Calculated properties

Task: estimate the harmonic transition-state theory on RPBE//rev-vdW-DF2 result for *SiF₃ → *SiF₂ + *F over Ir(211).
Answer: log10 k_fwd (s⁻¹) at 200 °C -1.1, log10 k_fwd (s⁻¹) at 300 °C 1.3, log10 k_fwd (s⁻¹) at 400 °C 2.9 and log10 of the site-normalized backward rate constant in s⁻¹ at unit coverages, 300 °C 5.7

Q: What does harmonic transition-state theory on optB88-vdW//rev-vdW-DF2 give for the reaction Al(N(CH₃)₂)Cl₂* → AlCl₂* + N(CH₃)₂* on Al/Ir-terminated IrAl(110) (remark: the same calculation in rev-vdW-DF2 missed its lab check on barriers)?
A: The log10 k_fwd (s⁻¹) at 200 °C is 2.5, the log10 k_fwd (s⁻¹) at 300 °C is 4.3, the log10 k_fwd (s⁻¹) at 400 °C is 5.6, the log10 of the site-normalized backward rate constant in s⁻¹ at unit coverages, 300 °C is 7.8 and the log10 of the fraction of gas-phase collisions with the surface that lead to reaction at 300 °C is 0.0.

Q: What does harmonic transition-state theory on r2SCAN+rVV10//rev-vdW-DF2 give for the reaction Ru(chd)(CO)* → Ru(CO)* + chd* on Ru(10-11) (chd: 1,3-cyclohexadiene) (remark: the same calculation in rev-vdW-DF2 missed its lab check on barriers; close to its periodic image, so may depend on the cell's size; the barrier may be too low, as DFT didn't follow the whole path; DFT didn't follow the whole path)?
A: The log10 k_fwd (s⁻¹) at 200 °C is -2.0, the log10 k_fwd (s⁻¹) at 300 °C is 0.6, the log10 k_fwd (s⁻¹) at 400 °C is 2.5 and the log10 of the site-normalized backward rate constant in s⁻¹ at unit coverages, 300 °C is 0.9.

Task: estimate the harmonic transition-state theory on rev-vdW-DF2 result for *CH₃CH(CH₃)NC(CH₃)NC(CH₂)CH₂ → *CH₃CH(CH₂)NC(CH₃)NC(CH₂)CH₂ + *H over Cu(111) (remark: this method missed its lab check on barriers).
Answer: log10 k_fwd (s⁻¹) at 200 °C -0.8, log10 k_fwd (s⁻¹) at 300 °C 1.6, log10 k_fwd (s⁻¹) at 400 °C 3.2 and log10 of the site-normalized backward rate constant in s⁻¹ at unit coverages, 300 °C 7.2

Task: estimate the harmonic transition-state theory on rev-vdW-DF2 result for *CH₃CH(CH₃)OH → *CH₃CH(CH₂)OH + *H over W(110) (remark: this method missed its lab check on barriers).
Answer: log10 k_fwd (s⁻¹) at 200 °C 6.2, log10 k_fwd (s⁻¹) at 300 °C 7.2, log10 k_fwd (s⁻¹) at 400 °C 7.9, log10 of the site-normalized backward rate constant in s⁻¹ at unit coverages, 300 °C 2.1 and log10 of the fraction of gas-phase collisions with the surface that lead to reaction at 300 °C -0.7

Q: What does harmonic transition-state theory on rev-vdW-DF2 give for *Ti(NH₂)F₂ → *Ti(NH₂)F + *F on the N/Ti-terminated TiN(100) facet (remark: this method missed its lab check on barriers)?
A: The log10 k_fwd (s⁻¹) at 200 °C is -2.0, the log10 k_fwd (s⁻¹) at 300 °C is 0.6, the log10 k_fwd (s⁻¹) at 400 °C is 2.4 and the log10 of the site-normalized backward rate constant in s⁻¹ at unit coverages, 300 °C is 5.9.

Q: What does harmonic transition-state theory on r2SCAN+rVV10//rev-vdW-DF2 give for the reaction CNH2* → NH2* + C* on N-terminated ε-TaN(10-11) (remark: the same calculation in rev-vdW-DF2 missed its lab check on barriers)?
A: The log10 k_fwd (s⁻¹) at 200 °C is 1.6, the log10 k_fwd (s⁻¹) at 300 °C is 3.7, the log10 k_fwd (s⁻¹) at 400 °C is 5.1 and the log10 of the site-normalized backward rate constant in s⁻¹ at unit coverages, 300 °C is -3.3.

Task: estimate the harmonic transition-state theory on r2SCAN+rVV10//rev-vdW-DF2 result for C-H bond scission in adsorbed CH to give C* + H* on Hf/N-terminated HfN(100) (remark: the same calculation in rev-vdW-DF2 missed its lab check on barriers; the program warned about an electronic state).
Answer: log10 k_fwd (s⁻¹) at 200 °C 1.7, log10 k_fwd (s⁻¹) at 300 °C 3.8, log10 k_fwd (s⁻¹) at 400 °C 5.3 and log10 of the site-normalized backward rate constant in s⁻¹ at unit coverages, 300 °C 2.0

Q: What does harmonic transition-state theory on r2SCAN+rVV10//rev-vdW-DF2 give for the reaction CH3CNCH2* → CH3CNCH* + H* on Ni-terminated δ-Ni2Si(100) (axes b < a < c) (remark: the same calculation in rev-vdW-DF2 missed its lab check on barriers)?
A: The log10 k_fwd (s⁻¹) at 200 °C is 5.1, the log10 k_fwd (s⁻¹) at 300 °C is 6.5, the log10 k_fwd (s⁻¹) at 400 °C is 7.5 and the log10 of the site-normalized backward rate constant in s⁻¹ at unit coverages, 300 °C is 9.5.

Task: estimate the harmonic transition-state theory on r2SCAN+rVV10//rev-vdW-DF2 result for *Al(CH₃)₃Cl → *Al(CH₃)₃ + *Cl over Mo(111) (remark: the same calculation in rev-vdW-DF2 missed its lab check on barriers; no saddle, as the path falls straight to the products).
Answer: log10 k_fwd (s⁻¹) at 200 °C 11.5, log10 k_fwd (s⁻¹) at 300 °C 11.6, log10 k_fwd (s⁻¹) at 400 °C 11.6 and log10 of the site-normalized backward rate constant in s⁻¹ at unit coverages, 300 °C -4.2

Q: What does harmonic transition-state theory on RPBE//rev-vdW-DF2 give for the reaction MoF6* + Si* → MoF5* + SiF* on Si-terminated hexagonal MoSi2(10-11) (remark: the surface itself rearranges; a lower path, on which other bonds change too, may exist; only an estimate, as no saddle converged; further bonds break past the saddle)?
A: The log10 of the site-normalized forward rate constant in s⁻¹ at unit coverages, 200 °C is 0.6, the log10 of the site-normalized forward rate constant in s⁻¹ at unit coverages, 300 °C is 2.8, the log10 of the site-normalized forward rate constant in s⁻¹ at unit coverages, 400 °C is 4.3 and the log10 of the site-normalized backward rate constant in s⁻¹ at unit coverages, 300 °C is -1.2.

Q: What does harmonic transition-state theory on RPBE//rev-vdW-DF2 give for the reaction CH3N(CH2)NH2* → CH3NCH2* + NH2* on Mo/N-terminated β-Mo2N(001)?
A: The log10 k_fwd (s⁻¹) at 200 °C is 11.0, the log10 k_fwd (s⁻¹) at 300 °C is 11.5, the log10 k_fwd (s⁻¹) at 400 °C is 11.8 and the log10 of the site-normalized backward rate constant in s⁻¹ at unit coverages, 300 °C is -6.0.

Q: What does harmonic transition-state theory on optB88-vdW//rev-vdW-DF2 give for the reaction iPr-dad* → 2 CH3CH(CH3)NCH* on Al/Co-terminated CoAl(110) (iPr-dad: 1,4-diisopropyl-1,4-diazabutadiene) (remark: the same calculation in rev-vdW-DF2 missed its lab check on barriers)?
A: The log10 k_fwd (s⁻¹) at 200 °C is 9.6, the log10 k_fwd (s⁻¹) at 300 °C is 10.2, the log10 k_fwd (s⁻¹) at 400 °C is 10.7, the log10 of the site-normalized backward rate constant in s⁻¹ at unit coverages, 300 °C is 4.3 and the log10 of the fraction of gas-phase collisions with the surface that lead to reaction at 300 °C is 0.0.

Task: estimate the harmonic transition-state theory on rev-vdW-DF2 result for the reaction RhCl* → Rh* + Cl* on Rh(211) (remark: this method missed its lab check on barriers).
Answer: log10 k_fwd (s⁻¹) at 200 °C 10.4, log10 k_fwd (s⁻¹) at 300 °C 10.8, log10 k_fwd (s⁻¹) at 400 °C 11.1 and log10 of the site-normalized backward rate constant in s⁻¹ at unit coverages, 300 °C 10.4

Q: What does harmonic transition-state theory on optB88-vdW//rev-vdW-DF2 give for the elementary step C₂H₅* → C₂H₄* + H* on the Si-terminated (011) surface of IrSi (axes b < a < c) (remark: the same calculation in rev-vdW-DF2 missed its lab check on barriers)?
A: The log10 k_fwd (s⁻¹) at 200 °C is -0.4, the log10 k_fwd (s⁻¹) at 300 °C is 2.0, the log10 k_fwd (s⁻¹) at 400 °C is 3.6 and the log10 of the site-normalized backward rate constant in s⁻¹ at unit coverages, 300 °C is 7.2.

Q: What does harmonic transition-state theory on r2SCAN+rVV10//rev-vdW-DF2 give for the reaction SiCl* + H* → HCl* + Si* on Si-terminated TiSi(210) (axes b < c < a) (remark: the same calculation in rev-vdW-DF2 missed its lab check on barriers; only an estimate, as no saddle converged)?
A: The log10 of the site-normalized forward rate constant in s⁻¹ at unit coverages, 200 °C is -3.6, the log10 of the site-normalized forward rate constant in s⁻¹ at unit coverages, 300 °C is -0.7, the log10 of the site-normalized forward rate constant in s⁻¹ at unit coverages, 400 °C is 1.3 and the log10 of the site-normalized backward rate constant in s⁻¹ at unit coverages, 300 °C is 6.2.

Task: estimate the harmonic transition-state theory on RPBE//rev-vdW-DF2 result for C₂H₄(ads) → CH₂CH(ads) + H(ads) on Al-terminated γ-TiAl(110) (remark: the reactant is unbound in this method, so this means little).
Answer: log10 k_fwd (s⁻¹) at 200 °C 9.5, log10 k_fwd (s⁻¹) at 300 °C 10.1 and log10 k_fwd (s⁻¹) at 400 °C 10.6

Task: estimate the harmonic transition-state theory on optB88-vdW//rev-vdW-DF2 result for the reaction Rh(CH₃NC(CH₃)NCH₂)* → Rh* + CH₃NC(CH₃)NCH₂* on Al/Rh-terminated RhAl(110) (remark: the same calculation in rev-vdW-DF2 missed its lab check on barriers; an earlier saddle may be higher).
Answer: log10 k_fwd (s⁻¹) at 200 °C 8.8, log10 k_fwd (s⁻¹) at 300 °C 9.4, log10 k_fwd (s⁻¹) at 400 °C 9.8 and log10 of the site-normalized backward rate constant in s⁻¹ at unit coverages, 300 °C 9.3

Q: What does harmonic transition-state theory on rev-vdW-DF2 give for loss of one I atom from adsorbed SiH₂I₂ to the surface, forming SiH₂I* and I*, on Si-terminated WSi₂(112) in the tetragonal phase (remark: this method missed its lab check on barriers)?
A: The log10 k_fwd (s⁻¹) at 200 °C is 11.1, the log10 k_fwd (s⁻¹) at 300 °C is 11.4, the log10 k_fwd (s⁻¹) at 400 °C is 11.6, the log10 of the site-normalized backward rate constant in s⁻¹ at unit coverages, 300 °C is -1.0 and the log10 of the fraction of gas-phase collisions with the surface that lead to reaction at 300 °C is -0.5.

Task: estimate the harmonic transition-state theory on RPBE//rev-vdW-DF2 result for Co(PF₃)₄(a) → Co(PF₃)₃(a) + PF₃(a), CoSi(100), Co/Si termination (remark: the path may rise further; only an estimate, as no saddle converged).
Answer: log10 k_fwd (s⁻¹) at 200 °C 4.3, log10 k_fwd (s⁻¹) at 300 °C 5.5, log10 k_fwd (s⁻¹) at 400 °C 6.3 and log10 of the site-normalized backward rate constant in s⁻¹ at unit coverages, 300 °C -11.1

Task: estimate the harmonic transition-state theory on rev-vdW-DF2 result for the reaction ScBr* → Sc* + Br* on Al/Sc-terminated Al3Sc(111) precovered with 13.8 Al per nm² (1.16 nm² of surface per periodic cell) (remark: this method missed its lab check on clean surfaces' barriers).
Answer: log10 k_fwd (s⁻¹) at 200 °C -0.8, log10 k_fwd (s⁻¹) at 300 °C 1.5, log10 k_fwd (s⁻¹) at 400 °C 3.1 and log10 of the site-normalized backward rate constant in s⁻¹ at unit coverages, 300 °C 11.3

Task: estimate the harmonic transition-state theory on RPBE//rev-vdW-DF2 result for the surface reaction NbBr₅(ads) + SiCl₃(ads) → NbBr₄(ads) + SiBrCl₃(ads) on Si-terminated NbSi₂(101̄2) (remark: further bonds break past the saddle).
Answer: log10 of the site-normalized forward rate constant in s⁻¹ at unit coverages, 200 °C -1.1, log10 of the site-normalized forward rate constant in s⁻¹ at unit coverages, 300 °C 1.3, log10 of the site-normalized forward rate constant in s⁻¹ at unit coverages, 400 °C 3.0 and log10 of the site-normalized backward rate constant in s⁻¹ at unit coverages, 300 °C -1.4

Task: estimate the harmonic transition-state theory on rev-vdW-DF2 result for CH₂NC* → CH₂* + CN* on Si-terminated NiSi₂(111) (remark: this method missed its lab check on barriers).
Answer: log10 k_fwd (s⁻¹) at 200 °C 3.4, log10 k_fwd (s⁻¹) at 300 °C 5.3, log10 k_fwd (s⁻¹) at 400 °C 6.6 and log10 of the site-normalized backward rate constant in s⁻¹ at unit coverages, 300 °C 3.3

Q: What does harmonic transition-state theory on optB88-vdW//rev-vdW-DF2 give for CH₂NH₂* → CH₂* + NH₂* over the Si-terminated (011) facet of PtSi (b < a < c) (remark: the same calculation in rev-vdW-DF2 missed its lab check on barriers)?
A: The log10 k_fwd (s⁻¹) at 200 °C is 7.0, the log10 k_fwd (s⁻¹) at 300 °C is 8.2, the log10 k_fwd (s⁻¹) at 400 °C is 9.0 and the log10 of the site-normalized backward rate constant in s⁻¹ at unit coverages, 300 °C is 2.4.

Task: estimate the harmonic transition-state theory on optB88-vdW//rev-vdW-DF2 result for the reaction AlCpCl* → Al(Cp)* + Cl* on Al/Ni-terminated NiAl(110) (remark: the same calculation in rev-vdW-DF2 missed its lab check on barriers).
Answer: log10 k_fwd (s⁻¹) at 200 °C 10.4, log10 k_fwd (s⁻¹) at 300 °C 10.8, log10 k_fwd (s⁻¹) at 400 °C 11.0 and log10 of the site-normalized backward rate constant in s⁻¹ at unit coverages, 300 °C 12.1

Q: What does harmonic transition-state theory on optB88-vdW//rev-vdW-DF2 give for Si₃H₈* → SiH₃SiHSiH₃* + H* on Si-terminated C54-TiSi₂(111) (8.8 preadsorbed Si/nm²) (1.36 nm² of surface per periodic cell) (remark: the same calculation in rev-vdW-DF2 missed its lab check on clean surfaces' barriers)?
A: The log10 k_fwd (s⁻¹) at 200 °C is 3.5, the log10 k_fwd (s⁻¹) at 300 °C is 5.0, the log10 k_fwd (s⁻¹) at 400 °C is 6.1, the log10 of the site-normalized backward rate constant in s⁻¹ at unit coverages, 300 °C is 0.0 and the log10 of the fraction of gas-phase collisions with the surface that lead to reaction at 300 °C is -6.5.

Q: What does harmonic transition-state theory on RPBE//rev-vdW-DF2 give for the reaction CH3CH(CH3)NCHCHNC(CH3)CH3* → CH3CH(CH3)NCHCHNC(CH2)CH3* + H* on Ni/Si-terminated NiSi(111) (remark: the surface itself rearranges)?
A: The log10 k_fwd (s⁻¹) at 200 °C is 6.0, the log10 k_fwd (s⁻¹) at 300 °C is 7.2 and the log10 k_fwd (s⁻¹) at 400 °C is 8.1.